1. triclinic Tl$_{3}$SiTe$_{3}$ (1$\bar{1}$1) in #2: r²SCAN+rVV10 surface energy σ 0.32 J m⁻²
2. hexagonal Fe$_{3}$Al$_{2}$Ge (11$\bar{2}$2) in #194: r²SCAN+rVV10 surface energy σ 1.92 J m⁻²
3. orthorhombic Ti$_{3}$S (131) in #63: r2SCAN surface energy σ 1.87 J m⁻²
4. hexagonal Ba$_{3}$(BO$_{3}$)As (10$\bar{1}$2) in #194: r2SCAN surface energy σ 0.68 J m⁻²
5. NaCl-type DyS (100): r2SCAN surface energy σ 0.67 J m⁻²
6. SbTe2 in P-3m1, (01-11) surface: r²SCAN+D4 surface energy σ 0.25 J m⁻²
7. monoclinic LaLu$_{15}$O$_{16}$Se$_{8}$ (13$\bar{1}$) in #8: r2SCAN surface energy σ 0.87 J m⁻²
8. tetragonal CuMg$_{2}$InS$_{4}$ (110) in #121: r2SCAN surface energy σ 0.61 J m⁻²
9. Hf3CBi in Cmcm, (010) surface: r2SCAN surface energy σ 1.01 J m⁻²
10. hexagonal Ca$_{3}$Ag$_{5}$ (11$\bar{2}$0) in #189: r2SCAN surface energy σ 0.81 J m⁻²
11. hexagonal CaAl$_{5}$ (21$\bar{3}$2) in #191: r²SCAN+rVV10 surface energy σ 1.00 J m⁻²
12. tetragonal Ho$_{2}$MgGe$_{2}$ (100) in #127: r2SCAN surface energy σ 1.30 J m⁻²
13. tetragonal La$_{2}$Ni$_{4}$ZnSi$_{3}$ (112) in #115, spin-unpolarized: r2SCAN surface energy σ 1.30 J m⁻²
14. orthorhombic TaNbMo (113) in #42: r2SCAN surface energy σ 2.64 J m⁻²
15. orthorhombic Lu$_{3}$Ni$_{2}$Ga$_{4}$ (103) in #62, spin-unpolarized: r2SCAN surface energy σ 1.25 J m⁻²
16. BaLaMgRuO6 in I-4, (211) surface: r2SCAN (remark: may be polar) surface energy σ 1.40 J m⁻²
17. Ti9C2N4 in P-3c1, (10-13) surface: r2SCAN surface energy σ 2.48 J m⁻²
18. SrNiGe3 in I4mm, (103) surface, no spin: r2SCAN surface energy σ 0.93 J m⁻²
19. Aurivillius-phase Bi$_{2}$W$_{2}$O$_{9}$ (310) in #60: r2SCAN surface energy σ 0.62 J m⁻²
20. orthorhombic CuPtSbS$_{2}$ (013) in #62: r²SCAN+rVV10 surface energy σ 0.70 J m⁻²
21. orthorhombic Bi$_{2}$TeSe$_{5}$ (011) in #63: r²SCAN+rVV10 (remark: perhaps lowered by a distortion) surface energy σ 0.23 J m⁻²
22. monoclinic PtC$_{8}$S$_{4}$F$_{12}$ (12$\bar{2}$) in #14: r²SCAN+D4 surface energy σ 0.09 J m⁻²
23. orthorhombic Zr$_{3}$TaN$_{2}$ (332) in #63: r2SCAN surface energy σ 2.46 J m⁻²
24. lapieite (CuNiSbS$_{3}$), (100) face, spin-unpolarized: r2SCAN surface energy σ 0.44 J m⁻²
25. hexagonal V$_{3}$C (21$\bar{3}$1) in #182: r2SCAN surface energy σ 2.96 J m⁻²
26. hexagonal ScPtCd (20$\bar{2}$1) in #189: r2SCAN surface energy σ 1.17 J m⁻²
27. monoclinic Ti$_{9}$In$_{3}$O$_{2}$ (111) in #12: r2SCAN surface energy σ 1.62 J m⁻²
28. orthorhombic La$_{3}$CuSn$_{2}$ (013) in #62: r²SCAN+rVV10 surface energy σ 0.98 J m⁻²
29. hexagonal CdTi$_{4}$N$_{3}$ (10$\bar{1}$0) in #194: LDA surface energy σ 2.14 J m⁻²
30. galenobismutite (PbBi$_{2}$S$_{4}$), (100) face: r²SCAN+rVV10 surface energy σ 0.38 J m⁻²
31. orthorhombic SiCH4Br in Pbca, orthorhombic, (100) surface: r2SCAN surface energy σ 0.03 J m⁻²
32. NaAu31S16 in R-3m, (01-12) surface: r2SCAN surface energy σ 0.41 J m⁻²